Relaxed structures from a DFT study of these cases, among others:
- dicarbonyl(cyclopentadienyl)(ethyl)ruthenium adsorbed on a full inhibitor layer of bis(dimethylamino)dimethylsilane (bound by SiMe2(NMe2)2 + H* → SiC4H12N* + C2H7N; 2.1 per nm²) on amorphous SiO2 with 4.1 OH per nm²
- the reaction O-H* + RuCpEt(CO)2 → O-RuEt(CO)2* + CpH (RuCpEt(CO)2 = dicarbonyl(cyclopentadienyl)(ethyl)ruthenium) at a full inhibitor layer of bis(dimethylamino)dimethylsilane (bound by SiMe2(NMe2)2 + H* → SiC4H12N* + C2H7N; 2.1 per nm²) on amorphous SiO2 with 4.1 OH per nm²
- the reaction [C4H12NSi]* + RuCpEt(CO)2 → [C4H12NSi]Ru(C5H5)Et(CO)* + CO (RuCpEt(CO)2 = dicarbonyl(cyclopentadienyl)(ethyl)ruthenium) at a full inhibitor layer of bis(dimethylamino)dimethylsilane (bound by SiMe2(NMe2)2 + H* → SiC4H12N* + C2H7N; 2.1 per nm²) on amorphous SiO2 with 4.1 OH per nm²
- the reaction RuCpEt(CO)2 → Ru(C5H5)Et(CO)* + CO (RuCpEt(CO)2 = dicarbonyl(cyclopentadienyl)(ethyl)ruthenium) at a full inhibitor layer of bis(dimethylamino)dimethylsilane (bound by SiMe2(NMe2)2 + H* → SiC4H12N* + C2H7N; 2.1 per nm²) on amorphous SiO2 with 4.1 OH per nm²
- the reaction O-H* + RuCpEt(CO)2 → O-Ru(C5H5)(CO)2* + C2H6 (RuCpEt(CO)2 = dicarbonyl(cyclopentadienyl)(ethyl)ruthenium) at a full inhibitor layer of bis(dimethylamino)dimethylsilane (bound by SiMe2(NMe2)2 + H* → SiC4H12N* + C2H7N; 2.1 per nm²) on amorphous SiO2 with 4.1 OH per nm²
- dicarbonyl(cyclopentadienyl)(ethyl)ruthenium adsorbed on a full inhibitor layer of bis(dimethylamino)dimethylsilane (bound by SiMe2(NMe2)2 + H* → SiC4H12N* + C2H7N; 2.1 per nm²), less one molecule per cell, on amorphous SiO2 with 4.1 OH per nm²
- the reaction O-H* + RuCpEt(CO)2 → O-Ru(C5H5)(CO)2* + C2H6 (RuCpEt(CO)2 = dicarbonyl(cyclopentadienyl)(ethyl)ruthenium) at a full inhibitor layer of bis(dimethylamino)dimethylsilane (bound by SiMe2(NMe2)2 + H* → SiC4H12N* + C2H7N; 2.1 per nm²), less one molecule per cell, on amorphous SiO2 with 4.1 OH per nm²
- the reaction O-H* + RuCpEt(CO)2 → O-RuEt(CO)2* + CpH (RuCpEt(CO)2 = dicarbonyl(cyclopentadienyl)(ethyl)ruthenium) at a full inhibitor layer of bis(dimethylamino)dimethylsilane (bound by SiMe2(NMe2)2 + H* → SiC4H12N* + C2H7N; 2.1 per nm²), less one molecule per cell, on amorphous SiO2 with 4.1 OH per nm²

They can include metastable forms and reference structures, such as a clean host or a free molecule. Learned potentials proposed many of the starting structures, and made any amorphous part.

A slab (C21H55N3O62RuSi32), relaxed in r2SCAN+rVV10 with the first 34 atoms held:
174
Lattice="12.0481 0 0 -0.1842 12.0409 0 0 0 30" pbc="T T F"
H 6.495 8.504 6
H 1.397 2.37 6.221
H 5.891 4.253 6.189
H 11.44 11.547 6.236
O 0.269 11.591 6.618
O 0.771 2.226 6.933
O 8.161 3.645 7.092
H 10.633 4.226 7.212
Si 6.606 3.958 7.436
Si 6.571 8.685 7.449
Si 0.771 0.764 7.654
O 7.192 10.182 7.744
H 2.94 4.14 7.884
Si 9.444 3.98 8.027
O 5.941 2.668 8.148
O 7.549 7.546 8.092
O 5.076 8.57 8.086
O 2.237 0.405 8.21
O 6.488 5.182 8.481
O 9.145 0.083 8.704
O 11.695 0.874 8.784
O 9.067 5.368 8.81
O 3.884 10.753 8.875
O 9.703 2.679 8.951
Si 7.654 6.183 8.968
Si 7.948 10.878 9.001
Si 3.326 0.06 9.346
Si 10.2 1.178 9.301
Si 4.285 9.267 9.312
O 8.806 9.659 9.647
O 2.968 8.441 9.835
O 6.863 11.426 10.101
O 5.329 9.28 10.562
O 2.308 11.819 10.685
Si 3.004 4.293 9.334
O 3.006 5.89 9.465
O 4.473 1.162 9.661
Si 5.363 2.516 9.665
O 4.375 3.742 9.991
O 1.794 3.602 10.168
O 7.312 6.459 10.519
Si 2.852 7.022 10.574
O 6.538 2.632 10.79
O 10.346 1.096 10.905
Si 9.192 9.472 11.214
O 1.418 6.799 11.294
O 10.679 10.008 11.451
O 11.734 3.25 11.596
O 4.145 7.032 11.569
Si 1.3 3.314 11.689
O 9.011 7.964 11.74
Si 7.098 11.488 11.705
O 9.047 3.158 11.815
Si 4.984 8.394 11.913
O 7.958 0.858 12.025
Si 10.456 2.334 11.96
Si 7.603 2.43 11.998
Si 7.68 7.062 11.966
Si 2.002 0.296 12.131
O 8.158 10.345 12.107
O 1.987 1.93 12.228
O 0.305 11.848 12.325
O 6.413 7.943 12.523
O 1.689 4.582 12.658
Si 11.438 10.6 12.746
O 5.85 11.332 12.724
Si 1.154 6.125 12.751
O 3.998 9.246 12.866
O 8.001 5.913 13.034
O 0.329 9.377 13.23
O 11.676 6.171 13.302
O 2.729 11.603 13.258
O 10.741 1.766 13.441
O 7.044 2.739 13.489
H 4.882 5.929 13.529
O 1.917 7.164 13.761
O 10.354 11.178 13.822
Si 3.355 10.268 13.945
H 5.129 4.252 13.992
C 4.768 5.22 14.348
Si 1.132 8.497 14.327
H 7.876 10.203 14.335
Si 5.923 11.299 14.377
Si 10.258 0.624 14.474
H 3.697 5.138 14.547
Si 8.511 5.743 14.57
O 8.692 0.917 14.742
Si 7.359 1.839 14.833
O 9.191 4.294 14.771
O 6.152 0.767 14.945
Si 11.268 6.543 14.858
O 9.68 6.842 14.872
O 2.288 9.476 14.88
O 7.1 10.325 14.893
O 4.531 10.717 14.94
O 0.001 7.919 15.328
H 8.789 3.772 15.49
O 7.287 6 15.581
O 11.766 5.371 15.819
O 11.046 0.689 15.872
Si 5.68 5.782 15.851
H 5.385 8.208 15.911
H 4.1 3.341 16.046
H 1.578 0.792 16.097
O 7.457 2.762 16.144
H 10.175 9.527 16.142
H 6.72 3.447 16.419
H 2.578 11.563 16.45
H 3.983 7.423 16.648
C 5.07 7.383 16.558
H 1.528 3.219 16.739
H 8.863 10.555 16.739
C 1.881 0.047 16.833
C 9.881 10.207 16.942
N 5.638 4.433 16.994
H 4.873 0.242 17.138
H 11.958 2.625 17.053
C 4.454 3.571 17.051
H 2.294 6.101 17.118
N 0.626 11.133 17.058
Si 11.033 11.652 17.125
C 0.678 3.305 17.422
Si 0.108 5.06 17.401
H 4.716 2.629 17.544
H 5.503 7.571 17.543
H 1.877 9.508 17.489
H 3.639 4.025 17.626
H 2.187 0.57 17.754
H 9.367 6.743 17.774
H 9.032 4.218 17.929
C 1.494 6.212 17.856
H 1.199 7.261 17.854
H 9.83 9.631 17.87
C 1.044 10.061 17.941
C 5.317 11.787 17.859
H 7.25 1.139 18.029
H 0.225 9.356 18.099
C 6.762 0.228 18.343
C 6.137 4.718 18.344
H 6.984 5.405 18.295
H 10.935 7.395 18.264
H 4.187 9.921 18.293
H 1.011 2.977 18.409
N 10.798 5.303 18.422
C 10.197 6.623 18.489
C 5.054 10.539 18.466
H 9.794 0.958 18.644
C 10.784 0.499 18.707
H 10.324 3.278 18.692
C 9.836 4.251 18.681
H 6.477 3.792 18.819
H 1.903 5.971 18.84
H 1.379 10.426 18.926
H 11.503 1.276 18.967
H 5.357 5.157 18.977
C 7.083 11.3 19.249
C 6.149 10.239 19.343
H 9.804 6.819 19.495
H 10.583 11.824 19.534
H 9.365 4.398 19.661
H 8.006 11.377 19.803
H 6.254 9.354 19.95
Ru 5.31 0.101 20.107
C 4.387 1.697 20.164
O 3.799 2.691 20.202
H 8.058 1.761 20.529
H 6.82 2.881 21.086
C 3.943 11.428 21.336
C 7.399 1.999 21.368
C 6.497 0.837 21.749
O 3.196 10.959 22.077
H 6.9 12.019 22.082
H 8.04 2.288 22.21
H 5.853 1.124 22.581

A slab (C21H55N3O62RuSi32), relaxed in r2SCAN+rVV10 with the first 34 atoms held:
174
Lattice="12.0481 0 0 -0.1842 12.0409 0 0 0 30" pbc="T T F"
H 6.495 8.504 6
H 1.397 2.37 6.221
H 5.891 4.253 6.189
H 11.44 11.547 6.236
O 0.269 11.591 6.618
O 0.771 2.226 6.933
O 8.161 3.645 7.092
H 10.633 4.226 7.212
Si 6.606 3.958 7.436
Si 6.571 8.685 7.449
Si 0.771 0.764 7.654
O 7.192 10.182 7.744
H 2.94 4.14 7.884
Si 9.444 3.98 8.027
O 5.941 2.668 8.148
O 7.549 7.546 8.092
O 5.076 8.57 8.086
O 2.237 0.405 8.21
O 6.488 5.182 8.481
O 9.145 0.083 8.704
O 11.695 0.874 8.784
O 9.067 5.368 8.81
O 3.884 10.753 8.875
O 9.703 2.679 8.951
Si 7.654 6.183 8.968
Si 7.948 10.878 9.001
Si 3.326 0.06 9.346
Si 10.2 1.178 9.301
Si 4.285 9.267 9.312
O 8.806 9.659 9.647
O 2.968 8.441 9.835
O 6.863 11.426 10.101
O 5.329 9.28 10.562
O 2.308 11.819 10.685
Si 3.01 4.299 9.336
O 3.008 5.894 9.477
O 4.472 1.163 9.661
Si 5.366 2.514 9.669
O 4.381 3.744 9.99
O 1.798 3.615 10.172
O 7.304 6.468 10.513
Si 2.844 7.028 10.584
O 6.53 2.615 10.811
O 10.35 1.093 10.902
Si 9.195 9.473 11.211
O 1.406 6.809 11.301
O 10.677 10.028 11.435
O 11.727 3.252 11.576
O 4.131 7.042 11.585
Si 1.291 3.325 11.687
O 9.021 7.963 11.731
Si 7.104 11.481 11.706
O 9.044 3.157 11.802
Si 10.454 2.336 11.949
Si 4.983 8.398 11.918
O 7.987 0.84 12.016
Si 7.615 2.407 12.004
Si 7.686 7.066 11.956
Si 2.01 0.312 12.129
O 8.154 10.33 12.11
O 1.992 1.946 12.226
O 0.309 11.871 12.314
O 6.415 7.938 12.523
O 1.644 4.595 12.668
Si 11.453 10.613 12.722
O 5.864 11.345 12.739
Si 1.114 6.141 12.757
O 4.004 9.261 12.869
O 8.022 5.903 13.001
H 5.121 5.521 13.131
O 0.361 9.389 13.167
O 11.632 6.208 13.301
O 2.739 11.624 13.257
O 10.737 1.775 13.429
O 7.092 2.679 13.514
H 5.217 3.897 13.798
O 1.886 7.167 13.775
O 10.386 11.174 13.822
Si 3.354 10.283 13.947
C 4.872 4.91 13.998
H 3.782 4.896 14.069
Si 1.118 8.524 14.307
H 7.889 10.184 14.376
Si 5.934 11.283 14.391
Si 10.309 0.624 14.474
Si 8.474 5.75 14.556
O 8.742 0.876 14.786
O 9.176 4.319 14.794
Si 7.408 1.796 14.87
Si 11.216 6.605 14.853
O 9.619 6.872 14.888
O 2.272 9.498 14.869
O 7.088 10.275 14.904
O 4.532 10.718 14.948
O 6.2 0.73 15.003
O -0.056 7.995 15.288
H 8.747 3.787 15.493
O 7.179 5.982 15.49
Si 5.57 5.621 15.554
H 5.128 8.029 15.581
H 3.627 7.109 15.695
O 11.158 0.725 15.83
H 4.053 3.15 15.8
O 11.739 5.465 15.835
C 4.659 7.156 16.045
H 1.724 0.886 16.161
O 7.491 2.754 16.156
H 10.335 9.607 16.195
H 6.691 3.385 16.379
H 1.421 3.323 16.533
H 2.719 11.658 16.533
C 4.308 3.484 16.806
N 5.498 4.343 16.779
H 9.003 10.63 16.76
C 2.009 0.133 16.897
H 11.91 2.721 17.033
C 10.02 10.293 16.982
H 4.651 7.329 17.122
N 0.747 11.22 17.088
Si 11.157 11.754 17.139
H 3.446 4.004 17.237
C 0.669 3.393 17.322
H 5.647 10.285 17.273
H 4.506 2.598 17.416
Si 0.096 5.146 17.411
H 2.361 6.07 17.355
H 7.692 8.573 17.452
H 2.004 9.604 17.531
H 8.862 5.007 17.656
H 2.289 0.654 17.829
H 9.881 3.569 17.8
H 1.222 7.342 17.755
C 1.462 6.293 17.934
H 9.971 9.738 17.922
C 1.141 10.129 17.958
C 5.848 4.775 18.137
H 6.704 5.448 18.1
H 0.326 9.41 18.059
C 5.789 9.558 18.057
C 6.884 8.666 18.163
H 7.68 11.853 18.171
H 1.112 3.036 18.253
C 9.624 4.514 18.279
H 5.365 0.256 18.377
H 9.758 7.207 18.44
H 6.327 1.723 18.496
N 10.797 5.35 18.454
H 9.954 1.194 18.553
H 5.016 5.298 18.624
C 10.912 0.681 18.668
H 6.116 3.909 18.75
H 11.667 1.425 18.921
C 6.11 0.769 18.992
H 1.707 6.17 18.991
H 1.42 10.468 18.97
C 10.465 6.626 19.057
C 7.211 12.017 19.145
H 9.163 4.283 19.248
H 11.357 7.234 19.208
C 4.922 9.348 19.159
C 6.686 7.877 19.345
H 3.996 9.868 19.349
H 10.818 0 19.517
H 7.351 7.111 19.712
H 8.104 0.538 19.754
H 5.645 0.99 19.955
H 9.999 6.476 20.039
C 5.48 8.292 19.956
Ru 6.936 10.052 19.978
C 8.716 9.989 20.455
O 9.831 9.878 20.738
H 5.057 7.894 20.865
C 6.511 10.887 21.574
O 6.232 11.401 22.566

A slab (C21H55N3O62RuSi32), relaxed in r2SCAN+rVV10 with the first 34 atoms held:
174
Lattice="12.0481 0 0 -0.1842 12.0409 0 0 0 30" pbc="T T F"
H 6.495 8.504 6
H 1.397 2.37 6.221
H 5.891 4.253 6.189
H 11.44 11.547 6.236
O 0.269 11.591 6.618
O 0.771 2.226 6.933
O 8.161 3.645 7.092
H 10.633 4.226 7.212
Si 6.606 3.958 7.436
Si 6.571 8.685 7.449
Si 0.771 0.764 7.654
O 7.192 10.182 7.744
H 2.94 4.14 7.884
Si 9.444 3.98 8.027
O 5.941 2.668 8.148
O 7.549 7.546 8.092
O 5.076 8.57 8.086
O 2.237 0.405 8.21
O 6.488 5.182 8.481
O 9.145 0.083 8.704
O 11.695 0.874 8.784
O 9.067 5.368 8.81
O 3.884 10.753 8.875
O 9.703 2.679 8.951
Si 7.654 6.183 8.968
Si 7.948 10.878 9.001
Si 3.326 0.06 9.346
Si 10.2 1.178 9.301
Si 4.285 9.267 9.312
O 8.806 9.659 9.647
O 2.968 8.441 9.835
O 6.863 11.426 10.101
O 5.329 9.28 10.562
O 2.308 11.819 10.685
Si 3.009 4.297 9.334
O 3.024 5.893 9.463
O 4.473 1.16 9.66
Si 5.362 2.513 9.662
O 4.375 3.738 9.993
O 1.793 3.616 10.166
O 7.315 6.458 10.522
Si 2.858 7.022 10.575
O 6.545 2.624 10.776
O 10.347 1.104 10.906
Si 9.189 9.474 11.216
O 1.418 6.795 11.283
O 10.668 10.028 11.459
O 11.735 3.262 11.594
O 4.14 7.028 11.585
Si 1.301 3.325 11.687
O 9.011 7.966 11.742
Si 7.098 11.492 11.703
O 9.045 3.166 11.809
Si 4.98 8.394 11.915
O 7.962 0.858 12.035
Si 10.456 2.346 11.955
Si 7.604 2.432 11.989
Si 7.676 7.067 11.969
Si 2 0.305 12.128
O 8.15 10.343 12.109
O 1.988 1.939 12.221
O 0.302 11.863 12.332
O 6.413 7.953 12.523
O 1.697 4.589 12.66
Si 1.157 6.133 12.746
O 5.845 11.338 12.715
Si 11.422 10.624 12.756
O 3.988 9.258 12.851
O 7.989 5.927 13.051
O 0.305 9.396 13.243
O 11.68 6.177 13.296
O 2.732 11.619 13.255
O 10.733 1.792 13.441
O 7.025 2.752 13.468
O 1.916 7.184 13.746
O 10.335 11.214 13.826
Si 3.353 10.278 13.935
H 5.047 4.712 14.23
Si 1.128 8.513 14.323
H 7.86 10.184 14.294
Si 5.924 11.306 14.365
Si 10.245 0.661 14.483
Si 8.491 5.796 14.593
O 8.687 0.984 14.779
Si 7.328 1.867 14.821
O 9.127 4.336 14.847
O 6.144 0.771 14.935
H 4.432 3.185 14.873
Si 11.271 6.554 14.85
O 9.69 6.871 14.854
H 4.392 7.191 14.918
O 2.281 9.496 14.87
O 7.117 10.352 14.884
O 4.533 10.721 14.928
C 4.524 4.257 15.074
H 3.514 4.681 15.13
O 0.01 7.923 15.329
H 8.667 3.82 15.535
O 7.281 6.129 15.587
O 11.758 5.378 15.811
H 5.371 8.357 15.815
O 11.046 0.723 15.873
C 4.808 7.423 15.901
H 1.544 0.846 15.999
O 7.325 2.825 16.117
H 6.548 3.511 16.19
H 10.224 9.552 16.175
N 5.277 4.471 16.321
H 2.579 11.652 16.351
Si 5.941 6.097 16.517
H 3.97 7.603 16.579
C 1.886 0.132 16.749
H 1.562 3.265 16.787
H 8.902 10.575 16.76
C 9.922 10.238 16.968
N 0.659 11.207 17.045
H 11.985 2.676 17.072
H 2.287 6.19 17.051
Si 11.059 11.699 17.131
H 4.66 11.813 17.144
H 4.462 2.764 17.233
Si 0.122 5.11 17.396
C 0.698 3.359 17.451
C 4.605 3.827 17.455
H 1.956 9.625 17.504
H 2.211 0.694 17.639
H 3.622 4.259 17.67
H 9.424 6.836 17.746
C 1.505 6.285 17.81
H 1.193 7.329 17.817
H 7.082 1.068 17.883
H 9.878 9.674 17.904
C 5.356 11.483 17.898
H 9.035 4.317 17.959
C 1.126 10.18 17.957
H 0.326 9.467 18.172
C 6.725 0.137 18.299
C 6.399 6.35 18.295
H 10.994 7.469 18.255
H 1.013 3.04 18.446
H 5.22 3.9 18.352
N 10.824 5.381 18.426
H 6.923 7.305 18.389
C 10.241 6.71 18.474
H 9.833 1.031 18.637
H 4.474 9.551 18.573
C 10.816 0.557 18.709
H 10.322 3.365 18.717
C 9.848 4.345 18.703
H 7.06 5.569 18.676
C 5.258 10.289 18.65
H 1.941 6.049 18.784
H 5.513 6.391 18.933
H 1.484 10.593 18.914
H 11.547 1.324 18.965
C 7.17 11.396 19.307
H 9.833 6.919 19.471
C 6.383 10.241 19.537
H 10.6 11.887 19.54
H 9.389 4.508 19.686
O 3.324 2.271 19.844
H 8.074 11.656 19.835
C 4.096 1.416 19.938
Ru 5.311 0.04 20.091
H 7.805 2.133 20.088
H 6.6 9.457 20.246
H 6.394 3.136 20.402
C 7.1 2.44 20.864
C 6.387 1.259 21.504
C 4.153 11.392 21.505
H 7.669 3.004 21.613
H 7.103 0.586 21.981
H 5.713 1.612 22.286
O 3.542 10.934 22.367

A slab (C12H45N3O60Si32), relaxed in r2SCAN+rVV10 with the first 34 atoms held:
152
Lattice="12.0481 0 0 -0.1842 12.0409 0 0 0 27.5" pbc="T T F"
H 6.495 8.504 6
H 1.397 2.37 6.221
H 5.891 4.253 6.189
H 11.44 11.547 6.235
O 0.269 11.591 6.618
O 0.771 2.226 6.933
O 8.161 3.645 7.092
H 10.633 4.226 7.212
Si 6.606 3.958 7.436
Si 6.571 8.685 7.449
Si 0.771 0.764 7.654
O 7.192 10.182 7.743
H 2.94 4.14 7.884
Si 9.444 3.98 8.027
O 5.941 2.668 8.148
O 7.549 7.546 8.092
O 5.076 8.57 8.086
O 2.237 0.405 8.21
O 6.488 5.182 8.481
O 9.145 0.083 8.704
O 11.695 0.874 8.784
O 9.067 5.368 8.81
O 3.884 10.753 8.875
O 9.703 2.679 8.951
Si 7.654 6.183 8.968
Si 7.948 10.878 9
Si 3.326 0.06 9.347
Si 10.2 1.178 9.301
Si 4.285 9.267 9.312
O 8.806 9.659 9.647
O 2.968 8.441 9.835
O 6.863 11.426 10.101
O 5.329 9.28 10.562
O 2.308 11.819 10.685
Si 3.012 4.297 9.333
O 3.032 5.893 9.465
O 4.474 1.159 9.66
Si 5.364 2.512 9.663
O 4.377 3.736 9.994
O 1.795 3.616 10.164
O 7.312 6.46 10.52
Si 2.859 7.022 10.575
O 6.546 2.621 10.777
O 10.348 1.103 10.905
Si 9.186 9.473 11.215
O 1.417 6.793 11.277
O 10.667 10.024 11.454
O 11.734 3.263 11.589
O 4.136 7.033 11.592
Si 1.3 3.324 11.684
O 9.009 7.965 11.742
Si 7.095 11.492 11.704
O 9.046 3.164 11.811
Si 4.979 8.399 11.918
O 7.966 0.856 12.032
Si 10.458 2.346 11.954
Si 7.605 2.428 11.991
Si 7.673 7.067 11.967
Si 2 0.304 12.128
O 8.145 10.34 12.11
O 1.986 1.938 12.22
O 0.302 11.859 12.326
O 6.412 7.954 12.524
O 1.695 4.588 12.658
Si 1.156 6.132 12.739
Si 11.423 10.62 12.749
O 5.843 11.347 12.719
O 3.992 9.267 12.856
O 7.988 5.923 13.043
O 0.305 9.393 13.239
O 11.677 6.178 13.285
O 2.728 11.621 13.259
O 10.742 1.79 13.438
O 7.026 2.744 13.47
O 1.914 7.181 13.741
O 10.335 11.21 13.816
Si 3.352 10.283 13.944
H 5.035 4.631 14.249
Si 1.128 8.511 14.319
H 7.833 10.162 14.265
Si 5.917 11.31 14.373
Si 10.252 0.656 14.475
Si 8.499 5.775 14.579
O 8.696 0.981 14.773
Si 7.336 1.862 14.826
O 9.154 4.32 14.811
Si 11.271 6.55 14.839
H 4.392 7.113 14.835
H 4.42 3.124 14.937
O 9.688 6.859 14.853
O 2.278 9.494 14.871
O 7.111 10.347 14.876
O 4.528 10.73 14.94
O 6.152 0.77 14.95
C 4.511 4.203 15.105
H 3.5 4.629 15.142
O 0.009 7.916 15.324
H 8.702 3.801 15.504
O 7.29 6.075 15.584
H 5.387 8.308 15.673
O 11.767 5.368 15.793
C 4.813 7.387 15.805
O 11.057 0.708 15.864
H 1.608 0.789 16.066
O 7.356 2.828 16.114
H 10.205 9.53 16.121
H 6.575 3.49 16.207
N 5.261 4.456 16.345
Si 5.931 6.083 16.488
H 3.979 7.612 16.474
H 2.61 11.597 16.524
H 8.884 10.558 16.69
C 1.887 0.077 16.842
H 1.574 3.244 16.792
C 9.898 10.212 16.914
H 11.988 2.655 17.011
H 2.292 6.156 17.087
N 0.635 11.154 17.053
Si 11.039 11.665 17.112
H 4.46 2.77 17.303
C 0.687 3.334 17.424
Si 0.112 5.088 17.377
C 4.594 3.84 17.495
H 1.919 9.568 17.525
H 3.606 4.273 17.69
H 2.139 0.644 17.753
H 8.99 4.379 17.839
C 1.489 6.258 17.823
H 9.456 6.858 17.756
H 1.18 7.303 17.81
H 9.836 9.641 17.845
C 1.044 10.081 17.939
H 0.241 9.347 18.038
C 6.373 6.399 18.259
H 6.895 7.357 18.327
H 0.958 3.001 18.428
H 5.205 3.947 18.39
N 10.806 5.342 18.401
H 11.018 7.433 18.356
H 10.235 3.324 18.522
C 10.244 6.677 18.503
H 9.739 0.885 18.643
C 9.796 4.318 18.587
C 10.762 0.502 18.691
H 7.036 5.633 18.669
H 1.897 6.032 18.811
H 11.427 1.334 18.92
H 5.484 6.46 18.89
H 1.312 10.433 18.948
H 9.804 6.836 19.496
H 10.625 11.842 19.529
H 9.335 4.418 19.578

A slab (C12H45N3O60Si32), relaxed in r2SCAN+rVV10 with the first 34 atoms held:
152
Lattice="12.0481 0 0 -0.1842 12.0409 0 0 0 27.5" pbc="T T F"
H 6.495 8.504 6
H 1.397 2.37 6.221
H 5.891 4.253 6.189
H 11.44 11.547 6.235
O 0.269 11.591 6.618
O 0.771 2.226 6.933
O 8.161 3.645 7.092
H 10.633 4.226 7.212
Si 6.606 3.958 7.436
Si 6.571 8.685 7.449
Si 0.771 0.764 7.654
O 7.192 10.182 7.743
H 2.94 4.14 7.884
Si 9.444 3.98 8.027
O 5.941 2.668 8.148
O 7.549 7.546 8.092
O 5.076 8.57 8.086
O 2.237 0.405 8.21
O 6.488 5.182 8.481
O 9.145 0.083 8.704
O 11.695 0.874 8.784
O 9.067 5.368 8.81
O 3.884 10.753 8.875
O 9.703 2.679 8.951
Si 7.654 6.183 8.968
Si 7.948 10.878 9
Si 3.326 0.06 9.347
Si 10.2 1.178 9.301
Si 4.285 9.267 9.312
O 8.806 9.659 9.647
O 2.968 8.441 9.835
O 6.863 11.426 10.101
O 5.329 9.28 10.562
O 2.308 11.819 10.685
Si 3.007 4.293 9.334
O 3.012 5.89 9.465
O 4.473 1.162 9.661
Si 5.364 2.514 9.666
O 4.376 3.741 9.991
O 1.795 3.604 10.167
O 7.307 6.462 10.517
Si 2.853 7.022 10.573
O 6.536 2.627 10.795
O 10.347 1.098 10.904
Si 9.189 9.472 11.214
O 1.416 6.799 11.289
O 10.674 10.013 11.448
O 11.731 3.253 11.591
O 4.141 7.033 11.574
Si 1.297 3.315 11.686
O 9.011 7.963 11.74
Si 7.096 11.489 11.706
O 9.044 3.158 11.817
Si 4.983 8.395 11.915
O 7.968 0.854 12.02
Si 10.455 2.337 11.958
Si 7.604 2.423 12.002
Si 7.679 7.062 11.963
Si 2.003 0.298 12.131
O 8.15 10.339 12.109
O 1.985 1.932 12.227
O 0.305 11.85 12.321
O 6.412 7.939 12.525
O 1.682 4.583 12.657
Si 1.149 6.127 12.745
Si 11.438 10.603 12.74
O 5.851 11.35 12.733
O 4.001 9.251 12.868
O 8.005 5.906 13.021
O 0.33 9.378 13.217
O 11.667 6.179 13.287
O 2.73 11.606 13.258
O 10.744 1.769 13.437
O 7.043 2.719 13.495
H 4.893 5.782 13.47
O 1.912 7.163 13.758
O 10.357 11.18 13.818
Si 3.355 10.273 13.949
H 5.12 4.128 14.023
C 4.769 5.117 14.325
Si 1.13 8.501 14.319
H 7.863 10.189 14.313
Si 5.921 11.302 14.388
Si 10.264 0.627 14.469
H 3.696 5.057 14.522
Si 8.509 5.735 14.557
O 8.699 0.916 14.745
Si 7.363 1.831 14.847
O 9.199 4.291 14.761
Si 11.26 6.549 14.843
O 9.672 6.839 14.868
O 2.283 9.479 14.875
O 7.1 10.319 14.887
O 4.529 10.718 14.946
O 6.161 0.759 14.981
O -0.009 7.925 15.315
H 8.793 3.765 15.475
O 7.275 5.982 15.557
O 11.769 5.377 15.8
Si 5.664 5.759 15.806
H 5.419 8.183 15.771
O 11.061 0.696 15.861
H 1.591 0.788 16.049
O 7.475 2.769 16.146
H 10.221 9.519 16.136
H 4.096 3.309 16.162
H 6.743 3.435 16.431
C 5.017 7.389 16.406
H 3.928 7.452 16.367
H 2.605 11.599 16.484
H 8.892 10.544 16.694
C 1.888 0.078 16.821
H 1.55 3.228 16.754
C 9.907 10.205 16.923
H 11.968 2.649 17.023
N 5.636 4.471 17.017
C 4.457 3.611 17.145
H 2.331 6.091 17.107
N 0.642 11.157 17.058
Si 11.044 11.66 17.115
C 0.683 3.324 17.412
Si 0.124 5.083 17.38
H 5.334 7.609 17.428
H 1.928 9.571 17.529
H 2.159 0.647 17.725
H 4.723 2.704 17.697
H 3.641 4.107 17.684
H 9.04 4.327 17.846
C 1.516 6.235 17.821
H 9.434 6.816 17.772
H 1.233 7.286 17.773
H 9.844 9.64 17.857
C 1.064 10.096 17.951
H 0.26 9.368 18.082
H 7.002 5.521 18.229
C 6.158 4.838 18.336
H 11.004 7.43 18.303
H 0.98 2.991 18.408
N 10.826 5.338 18.415
C 10.248 6.667 18.498
H 9.749 0.915 18.62
H 10.286 3.316 18.591
C 9.829 4.304 18.612
C 10.76 0.502 18.69
H 1.903 6.029 18.822
H 11.443 1.313 18.942
H 6.51 3.946 18.863
H 1.355 10.466 18.948
H 5.391 5.323 18.953
H 9.84 6.85 19.5
H 10.582 11.834 19.523
H 9.343 4.428 19.588
